Computed values

α-quartz SiO2 [P3221], Ir in an interstitial position, charge +1, spin 1, about C2 symmetry, nucleus: O with 2 Si at 1.62 to 1.64 Å, 2.58 Å from the atom with the most spin, mean of 2 alike
functional: r2SCAN on HSE06 geometries
remark: in a test radical the isotropic part was over 25% off the all-electron value
¹⁷O A_iso: -30.6 MHz
anisotropic part b of the ¹⁷O hyperfine interaction (A∥ = a_iso + 2b): -4.06 MHz

N2H4 on Ir(111) with one fcc-hollow O per four surface Ir atoms in a (2×2) arrangement, adsorbed as the whole molecule, 0.98 per square nanometre
functional: rev-vdW-DF2
closest bonding distance of adsorbate N to surface Ir: 2.15 angstrom

the reaction NH2NH* → NH2N* + H* on Cu(111)
functional: optB88-vdW//rev-vdW-DF2
remark: not checked against measurements
surface reaction energy ΔE, each adsorbate in its own cell: 0.64 eV

ZrHfO4 [Pc], W incorporated on the Hf sublattice, overall spin moment 2 μB when the defect charge is 0, 3 μB when it is -1
functional: HISS
remark: the host also self-traps holes; such values missed their lab check
PL FWHM (0 K, hole capture, initial charge -1): 0.49 eV

monoclinic ZrO2 [P21/c], Cl incorporated on the O sublattice complexed with the O self-interstitial, net charge -1, at the O lattice position having 3 Zr atoms 2.05 to 2.16 Å away
functional: r2SCAN
remark: such values missed their lab check, which had only other elements
initial-state Zr 3d core-level binding energy shift relative to the pristine crystal for an atom 2.0 Å from the defect center: -0.08 eV
initial-state Zr 3d core-level binding energy shift relative to the pristine crystal for an atom 2.1 Å from the defect center: -0.04 eV
initial-state Zr 3d core-level binding energy shift relative to the pristine crystal for an atom 2.5 Å from the defect center: 0.07 eV
initial-state Zr 3d core-level binding energy shift relative to the pristine crystal for an atom 3.3 Å from the defect center: 0.06 eV
initial-state Zr 3d core-level binding energy shift relative to the pristine crystal for an atom 3.8 Å from the defect center: -0.01 eV

antipolar Pbca phase of ZrO2 with 6.25% of the cations replaced by Si, layer by layer, in adjacent cation planes normal to the b axis of the ferroelectric phase, fully relaxed Zr30Si2O64 supercell
functional: r2SCAN
remark: not checked against measurements
calculated Eg (counting any defect levels): 4.13 eV

OH-covered wurtzite CoO(0001) (5.7 bridging OH/nm²) as a model for the native oxide on Co, MoOF4 adsorbed, 10 Pa gas pressure, 1.40 nm² cell
functional: transition-state theory on r2SCAN+rVV10
remark: not checked against measurements; includes a rearrangement of the surface
log10(equilibrium coverage) of the molecularly adsorbed species at 250 °C, as a fraction of sites and with reactions neglected: 0.0

an adlayer of NO on Al/Co-terminated CoAl(110), 0.91 nm² cell
functional: rev-vdW-DF2
φ (coverage 15.4 nm⁻²): 6.31 eV
Δq_Bader per adsorbate (mean, negative for electron gain) at 15.4 nm⁻²: -0.61 e
φ (coverage 17.6 nm⁻²): 6.41 eV
Δq_Bader per adsorbate (mean, negative for electron gain) at 17.6 nm⁻²: -0.62 e

gaseous V(CH3O)(OH)Cl3
functional: ωB97X-D3(BJ)
net dipole moment: 2.40 D

dissociation step *SiH3SiH → *SiH3 + *SiH on the (111) facet of NiSi terminated by both Ni and Si
functional: r2SCAN+rVV10//rev-vdW-DF2
remark: the same calculation in rev-vdW-DF2 missed its lab check; the surface itself rearranges
forward barrier Ea,fwd, referenced to the adsorbed reactant: 0.15 eV

gaseous Hf(SiH3)(OMe)3⁻, doublet, anion of: trimethoxo(silyl)hafnium
functional: ωB97X-D3(BJ)
remark: the ion is at best metastable
ZPE correction: 3.965 eV

reaction Ru(C2H5)Cp(CO)2* → Ru(C2H4)Cp(CO)2* + H* on Ru(0001) precovered with 5.0 O per nm², simulation cell of 1.59 nm² in the surface plane
functional: rev-vdW-DF2
carbon-hydrogen distance in the activated complex (bond being broken): 1.60 angstrom
imaginary frequency of the transition state (magnitude, rigid slab): 956 cm-1
q_ads(TS), net Bader charge: -0.68 e
ΔE_ZPE‡ for the forward reaction: -0.15 eV

Ruddlesden-Popper Sr2TiO4 with 2 Al for Ti and 1 O vacancy in 4 formula units, lowest arrangement found, stress-free, space group Cmmm, the ideal Ruddlesden-Popper cell's axes a ≤ b
functional: LDA
remark: the same calculation in PBEsol on the r2SCAN+rVV10 structure missed its lab check
high-frequency dielectric constant along a: 4.45
bb component of the electronic dielectric tensor: 4.46
high-frequency dielectric constant along c: 4.31

a-InGaZnO4 model prepared by cooling at 3 K/ps, Zn atom (bonded to 4 O; 2.56 Å from the defect) at an O vacancy holding two H (charge +2; as one H on metal and a hydroxyl; the missing O was bonded to 2 In, 1 Ga and 1 Zn; nearest metals Ga at 1.9 Å, Zn at 2.1 Å, In at 2.3 Å, In at 2.5 Å and Zn at 3.3 Å)
functional: HSE06 on r2SCAN geometries
remark: such values missed their lab check; a learned potential made the glass
⁶⁷Zn NMR quadrupolar coupling parameter C_Q: 9.6 MHz

filled Re3B-type V3PN, grain-boundary-free, perfectly rough surfaces (p = 0), orientationally averaged
functional: PBEsol + a Boltzmann size-effect model
remark: not checked against measurements; its bulk resistivity comes from a calculation that missed its lab check; the mean free path is too short for Boltzmann transport to be reliable
electrical resistivity at T = 295 K for a square cross-section interconnect line with 5 nm width: 105 micro-ohm cm
electrical resistivity at T = 295 K for a square cross-section interconnect line with 10 nm width: 93.1 micro-ohm cm
electrical resistivity at T = 295 K for a square cross-section interconnect line with 20 nm width: 87.5 micro-ohm cm
electrical resistivity at T = 295 K for a square cross-section interconnect line with 50 nm width: 84.4 micro-ohm cm

near-interfacial oxygen vacancy in the Al2O3/GaN(0001) system, Ga-face (0001) GaN/amorphous Al2O3 interface 1, 0.8 Å on the a-Al2O3 side, bonded to 2 Al + 1 Ga
functional: HISS
remark: one site in one model; shallow levels aren't counted; a lower structure may be missing
lowest-energy charge state with the Fermi level at the GaN valence band edge: 2 e
most stable defect charge when the Fermi energy is at the bottom of the GaN conduction band: 0.00 e